Computed values

Crystal, Space group, Case, Functional, Remark, Result
Ba3Ti2SnO9, #35, -, RPBE, doubtful, hole effective mass (harmonic mean over directions) 1.222 mₑ
Ca2Cl3Br, #187, -, PBEsol+D3(BJ), doubtful, hole effective mass (harmonic mean over directions) 3.284 mₑ
Lu2ScAlO6, #87, at 8 GPa, mBJ, doubtful, hole effective mass (harmonic mean over directions) 1.553 mₑ
half-Heusler TaFeSb, #216, -, r2SCAN, -, hole effective mass (harmonic mean over directions) 0.922 mₑ; modulus of rigidity (Hill average) 98.11 GPa; Young's modulus (Voigt–Reuss–Hill average) 251.0 GPa; elastic modulus C11 358.1 GPa; elastic modulus C12 104.9 GPa
InAl7N8, #156, lattice parameters set to GaAl7N8 values, MS2, -, hole effective mass (harmonic mean over directions) 0.829 mₑ
Ca3AlNbO7, #107, -, PBEsol, -, hole effective mass (harmonic mean over directions) 1.287 mₑ
Cs2NaAuCl6, #139, at 6 GPa, PBE+D3, -, hole effective mass (harmonic mean over directions) 3.508 mₑ
Ga2AlBAs4, #8, -, PBEsol, -, hole effective mass (harmonic mean over directions) 0.143 mₑ
SnGe2SiO8, #65, -, SCAN, -, hole effective mass (harmonic mean over directions) 1.420 mₑ
SrBaZr2O6, #225, -, PBE, doubtful, hole effective mass (harmonic mean over directions) 1.287 mₑ
AlB7N8, #25, -, PBE+D3(BJ), doubtful, hole effective mass (harmonic mean over directions) 1.245 mₑ
In3BP4, P-43m, -, r2SCAN, -, hole effective mass (harmonic mean over directions) 0.456 mₑ
In3AlN4, Pm, +3% biaxial strain in the (001) plane, LAK, -, hole effective mass (harmonic mean over directions) 0.351 mₑ
Mg4SnGeSi2N8, #1, -1% [001] uniaxial strain, PBEsol, -, hole effective mass (harmonic mean over directions) 1.696 mₑ; strain energy per atom 0.684 meV per atom; axial stress under uniaxial loading (tensile positive) -1.892 GPa
InGa3Se3S, P3m1, at 1 GPa, PBE+D3, -, hole effective mass (harmonic mean over directions) 0.220 mₑ
Hf2SnGeO8, #65, -, SCAN, -, hole effective mass (harmonic mean over directions) 1.748 mₑ